DFT results

Ti3Tc2Ag7 (space group P4/mmm, tetragonal) / PBEsol / theoretical density 9.44 g cm⁻³ / DOS at the Fermi level 0.38 per eV per atom
BaCl3 (space group P6_3/mmc, hexagonal) / r²SCAN+rVV10 / theoretical density 3.92 g cm⁻³ / energy relative to competing phases 230 meV per atom / atomization energy per atom 3.63 eV/atom / DOS at the Fermi level 0.45 per eV per atom
TlInBr2 (space group Pmma, orthorhombic) / optB86b-vdW / theoretical density 6.10 g cm⁻³ / energy relative to competing phases 7 meV per atom
FeCrO3 (space group R-3, rhombohedral) / r²SCAN+U / theoretical density 5.21 g cm⁻³ [lab value: FeCrO3 (R-3c): density = 5 g/cm³]
TaAu4 (space group I4/mmm, tetragonal) / r2SCAN / theoretical density 18.44 g cm⁻³ / energy relative to competing phases -2 meV per atom / atomization energy per atom 4.35 eV/atom / DOS at the Fermi level 0.41 per eV per atom
Ti3Sn4Ge2F24 (space group C2, monoclinic) / rev-vdW-DF2 / theoretical density 4.07 g cm⁻³ / energy relative to competing phases 0 meV per atom
Tl2In2Te3 (space group R-3m, rhombohedral), no spin / r²SCAN+rVV10 / theoretical density 6.70 g cm⁻³ / atomization energy per atom 2.86 eV/atom / DOS at the Fermi level 0.093 per eV per atom
CaYbIn4 (space group P-6m2, hexagonal) / r2SCAN / theoretical density 6.99 g cm⁻³ / energy relative to competing phases 2 meV per atom / atomization energy per atom 2.87 eV/atom / DOS at the Fermi level 0.21 per eV per atom
BiScMoO6 (space group Pca2_1, orthorhombic) / r2SCAN / theoretical density 6.48 g cm⁻³ / energy relative to competing phases 30 meV per atom / atomization energy per atom 5.62 eV/atom
KCaBi (space group Pnma, orthorhombic) / r2SCAN / theoretical density 4.20 g cm⁻³ / energy relative to competing phases -64 meV per atom / atomization energy per atom 2.62 eV/atom
CsCaLuF6 (space group F-43m, cubic) / r²SCAN+rVV10 / theoretical density 4.52 g cm⁻³ / energy relative to competing phases 82 meV per atom / atomization energy per atom 5.45 eV/atom
CaSnSe2 (space group I4_1/amd, tetragonal) / r²SCAN+rVV10 / theoretical density 4.96 g cm⁻³ / atomization energy per atom 4.14 eV/atom
rhombohedral La2CoMnO6 / r²SCAN+U / theoretical density 6.86 g cm⁻³
Ta2N (space group Pnnm) / r2SCAN / theoretical density 15.69 g cm⁻³ / atomization energy per atom 7.90 eV/atom / DOS at the Fermi level 0.393 per eV per atom [lab value: Ta2N (P63/mmc): density = 15.6 g/cm³ (300 K, bulk material), cohesive energy = 7.98 eV per atom (atomization enthalpy at 298 K, thermochemical cycle)]
CaNdAlO4 (space group I4mm) / r2SCAN / theoretical density 5.57 g cm⁻³ / energy relative to competing phases 13 meV per atom [lab value: CaNdAlO4 (K2NiF4 type, I4/mmm): density = 5.52 g/cm³]
Cu3Au-type La3In / r²SCAN+rVV10 / theoretical density 6.90 g cm⁻³ / atomization energy per atom 4.23 eV/atom / DOS at the Fermi level 1.313 per eV per atom
Na2TeO4 (space group Cmmm) / r2SCAN / theoretical density 3.90 g cm⁻³ / energy relative to competing phases 47 meV per atom / atomization energy per atom 3.77 eV/atom [lab value: Na2TeO4 (orthorhombic, Pbcn): density = 4.28 g/cm³ (measured density)]
CuIn3 (space group Cmcm) / r2SCAN / theoretical density 7.59 g cm⁻³ / atomization energy per atom 2.78 eV/atom / DOS at the Fermi level 0.35 per eV per atom
MgNb2O4 (space group Cm, monoclinic) / r2SCAN / theoretical density 5.80 g cm⁻³ / atomization energy per atom 6.41 eV/atom
BiTaBrF7 (space group P1, triclinic) / r2SCAN / theoretical density 5.65 g cm⁻³ / energy relative to competing phases 33 meV per atom / atomization energy per atom 4.63 eV/atom
La4AuO4I3 (space group Amm2, orthorhombic) / rev-vdW-DF2 / theoretical density 6.86 g cm⁻³ / energy relative to competing phases 34 meV per atom
SbSCl (space group P4/nmm) / r²SCAN+D4 / theoretical density 3.89 g cm⁻³ / energy relative to competing phases 127 meV per atom
monoclinic ZnAs2 / r²SCAN+rVV10 / theoretical density 5.19 g cm⁻³ / energy relative to competing phases -73 meV per atom / atomization energy per atom 2.80 eV/atom [lab value: density = 5.08 g/cm³]
Tb2RhSi3 (space group P6/mmm, hexagonal) / r2SCAN / theoretical density 7.28 g cm⁻³ / energy relative to competing phases 5 meV per atom / DOS at the Fermi level 0.40 per eV per atom